1. CdAs2 (space group P21/c), (001) surface, 8.2 Å film: HSE06 hybrid DFT (remark: doubtful: the cells may differ in a second way, such as a distortion that only some of them made, so their differences needn't come from the stated change) calculated band gap 1.05 eV [experiment: bulk CdAs2 (I4122): band gap = 1.0 eV (approximate value, crystalline)]
2. RhCo2Pt intermetallic (space group I-4m2): SevenNet-0 (machine-learned potential) volume 13.1 Å³ per atom
3. Cd3HgTe4 (space group Amm2): r2SCAN meta-GGA energy of mixing from CdTe and HgTe in the P42/mnm structure 2.839 meV/atom
4. Mg4In3 intermetallic (space group Immm): GGA-PBEsol formation energy -0.11 eV per atom
5. Ag2CuSbSe4 (space group I-42m), (100) surface, 8.6 Å film: rev-vdW-DF2 (remark: doubtful: it includes the strain energy of another functional's geometry) surface energy 0.49 J/m²
6. Cu2SiSeTe2 (space group Cmc21): GGA-PBEsol volume 23.6 Å³ per atom
7. neptunium rhodium germanide (NpRh2Ge2) (space group I4/mmm), (100) face, film 4.0 angstroms in thickness: GGA-PBEsol work function 4.13 eV
8. CaAu4Ag2 (space group I4/mmm), (101) surface, 4.3 Å film: HSE06 hybrid DFT (remark: doubtful: it includes the strain energy of another functional's geometry) surface energy 0.90 J/m²
9. YCu4Ga (space group Cmmm): r2SCAN meta-GGA density of states within about 0.4 eV of the Fermi level 0.456 states/eV per atom
10. (001) Zr6NO2 surface (space group Pnnm), film 4.9 angstroms in thickness: GGA-PBEsol surface energy 1.81 J/m²
11. Sr3Au4Cu2 intermetallic (space group C2/m): r2SCAN meta-GGA shortest distance between two atoms 2.537 Å
12. scandium nickel boride (ScNi2B) (space group P3212), Pt substituting for Ni (Pt_Ni), sublattice concentration 1/18: GGA-PBEsol substitution energy -0.69 eV
13. Ba3SrN2FBr (space group Pm): r2SCAN meta-GGA volume 24.9 Å³ per atom
14. Ni7PtSn8 intermetallic (space group P-3m1): HSE06 hybrid DFT (remark: doubtful: it includes the strain energy of another functional's geometry) formation energy -0.33 eV per atom
15. indium aluminum antimonide (In6AlSb7) (space group Cm), Sn substituting for In (Sn_In) (site 4 of 6), sublattice concentration 1/18: MACE-MPA-0 (machine-learned potential) substitution energy 0.54 eV
16. Cd4Zn2S5Te (space group Cm): HSE06 hybrid DFT calculated widest gap near the Fermi level 1.253 eV, calculated gap between filled and empty levels 1.253 eV